* GaSb (F-43m) with Ge replacing 3.12% of the Sb atoms (5.5×10²⁰ cm⁻³), periodic doping with neutral atoms, cell held at the pristine r2SCAN+rVV10 size and shape: r²SCAN (remark: not checked against measurements) SOC correction to E$_V$ − E$_F$ in a rigid-band model of the pristine host at equal hole density 0.173 eV
* Zn-doped AlAs (F-43m, 6.25% of Al sites substituted, 1.4×10²¹ cm⁻³), periodic charge-neutral doping, pristine r2SCAN lattice constants: r²SCAN (remark: not checked against measurements) SOC correction to E$_V$ − E$_F$ in a rigid-band model of the pristine host at equal hole density 0.087 eV
* Zn2SnO4 (P4122) with Sb on 3.12% of the Zn sites (7.7×10²⁰ cm⁻³), periodic array of neutral dopants, site beside 4 O, at the undoped r2SCAN lattice, site symmetry 2: r²SCAN (remark: not checked against measurements) spin–orbit coupling (SOC) contribution to the Fermi level position above the conduction band bottom for rigid-band filling of the pure host to the same electron density 0.000 eV
* heavily I-doped In$_2$O$_3$ (Ia-3) with 2.08% substitution on the O sublattice (9.5×10²⁰ cm⁻³), periodic charge-neutral doping, pristine r2SCAN lattice constants: r²SCAN (remark: not checked against measurements) spin–orbit coupling (SOC) contribution to the Fermi level position above the conduction band bottom for rigid-band filling of the pure host to the same electron density -0.001 eV